Simulation summary

formula & case & functional & remark & result \\
\hline
hydroxylated (0001) surface of α-Al$_{2}$O$_{3}$ with a bridging OH density of 15.3 nm⁻² & N atom (in a molecule with no bond to the surface; bonded to 2 C and Si; accepting an H bond from O; one of 2 alike) of intact adsorbed SiMe2(NMe2)2, coverage 0.73 per nm² & r²SCAN+rVV10 & - & interatomic distance between bonded N and C atoms 1.46 Å; interatomic distance between bonded N and Si atoms 1.75 Å; hydrogen-bond distance to the H of the donor O–H group 2.02 Å; Δz above the uppermost heavy atom of the adsorbate-free surface 2.8 Å \\
unpassivated silicon (100) in the p(2×2) tilted-dimer structure & N atom (in C6H18N3Ti; bonded to 2 C and Ti, and to Si of the surface) of the adsorbed product of the step Ti(NMe2)4 → Ti(NMe2)3* + NMe2*, coverage 0.85 per nm² & r²SCAN+rVV10 & the product may have lower forms & interatomic distance between bonded N and C atoms 1.48 Å; interatomic distance between bonded N and Ti atoms 2.16 Å; N–Si bond length to the surface 1.87 Å; Δz above the uppermost heavy atom of the adsorbate-free surface 1.3 Å \\
bare anatase TiO2(101) & N atom (bonded to 2 C and Si) of intact adsorbed SiH(NMe2)3, coverage 0.86 per nm² & r²SCAN+rVV10 & at best metastable, as a reacted form is lower & interatomic distance between bonded N and C atoms 1.45 Å; interatomic distance between bonded N and Si atoms 1.70 Å; Δz above the uppermost heavy atom of the adsorbate-free surface 2.9 Å \\